Simulation summary

Cu (Fm$\bar{3}$m, No. 225), cleavage fracture along a (110) sheet of H_i defects, H coverage 2.77 atoms nm⁻² or 1 per 4 primitive 1×1 cells, no net cell charge, cleavage through a 1.26 Å interlayer gap
functional: RPBE on rescaled r²SCAN geometries
change in relaxed cleavage energy per hydrogen atom (energy of segregation from the crystal to the cleaved surface, negative means embrittlement): -0.59 eV
change in relaxed work of separation ΔW$_{sep}$/W$_{sep}$,0 relative to the pure crystal: -9.3 %

aqueous reaction of HCl with [Al(OH)$_3$-NH$_2$]⁻, a cluster representing AlN in base, to break the Al-N bond, 3 additional explicit water molecules, 1 M preassociated etchant, incoming ligand binds to the metal first
functional: ωB97M-V/C-PCM//B3LYP-D4
remark: this method missed its lab check; the metal has fewer neighbors than in many solids, so may react far more easily than its film; the metal may hold too few waters; ωB97M-V's barriers on metals are below measured ones
ΔG‡ at 25 °C (maximum rise in G from the reactants or any prior minimum): 35.6 kJ/mol
log10 of the Eyring rate constant per bond (s⁻¹) at 25 °C and 1 M preassociated etchant: 6.6

clean InP(110), reaction AsH3(g) → AsH2* + H* (dissociative adsorption; AsH2 goes to the In atom and H to the P atom) at two bonded surface atoms (bare In and bare P), 1.47 nm² cell
functional: transition-state theory on r²SCAN+rVV10
remark: this method missed its lab check on barriers
log10 of the number of barrier crossings per second per free site from the gas at 1 Torr and 400 °C: -0.4
log10 of the number of barrier crossings per second per free site from the gas at 1 Torr and 550 °C: 0.2
log10 of the number of barrier crossings per second per free site from the gas at 1 Torr and 700 °C: 0.7
log10 surface reaction rate constant (s⁻¹, from the adsorbed state, 400 °C): 5.0
log10 surface reaction rate constant (s⁻¹, from the adsorbed state, 550 °C): 6.3
log10 surface reaction rate constant (s⁻¹, from the adsorbed state, 700 °C): 7.3

dissociative ionization of gas-phase MoO$_2$HCl by electron impact to give MoO$_2$Cl⁺ + H + 2e⁻
functional: B2GP-PLYP-D3(BJ)//ωB97X-D3(BJ)
remark: not checked against measurements
0 K thermochemical limit for the reaction: 12.05 eV